First-principles data

Formula, Symmetry, Functional, Calculated band gap [eV]
C4H21NO6, P21/m, HSE06, 6.13
Fr2UCl6, P-3m1, HSE06, 3.20
AcHg2F8, I422, r2SCAN, 0.00
K2TlRh3F12, R-3m, HSE06, 2.83